Computed values

CaAlO(BO3) (space group Ccc2) by HSE06 hybrid DFT => theoretical E_gap 6.59 eV
Pd3Pt4Al2 (space group C2/m) by r2SCAN meta-GGA => minimum palladium–aluminum bond distance d_min 2.68 Å, minimum palladium–platinum bond distance d_min 2.70 Å, minimum platinum–aluminum bond distance d_min 2.70 Å
TlAg2MoBr8 (space group P-1) by r2SCAN+U+rVV10 => net magnetic moment μ 0.00 Bohr magnetons per atom
Na3Sc3ZrTe8 (space group R-3m) by r2SCAN+rVV10 => minimum scandium–tellurium bond distance d_min 2.93 Å, minimum zirconium–tellurium bond distance d_min 2.94 Å, minimum sodium–tellurium bond distance d_min 3.17 Å
Y3Al2Ge4 (space group P-1) by r2SCAN meta-GGA => worst-axis ρ0λ 33.4 ×10⁻¹⁶ Ω m²
Ca3ZrPd4 (space group P4/mmm) by r2SCAN meta-GGA => ħω_p (intraband, unscreened) 3.97 eV, lowest of the three principal unscreened plasma energies 2.66 eV, lowest bulk plasmon energy 10.57 eV, plasmonic quality factor −ε1/ε2 at 633 nm 0.92, solar absorptance αs (opaque) 35 %, visible light transmission (VLT) through a 10 nm film 44 %
Ba2AlSbS5 (space group Pnma) by r2SCAN+rVV10 => elastic stiffness C11 69.4 GPa, elastic stiffness C12 17.7 GPa, elastic stiffness C13 14.7 GPa, elastic stiffness C22 68.5 GPa, elastic stiffness C23 29.1 GPa, elastic stiffness C33 48.8 GPa
KPtO2 (space group Cmcm) by r2SCAN meta-GGA => net magnetic moment μ 0.00 Bohr magnetons per atom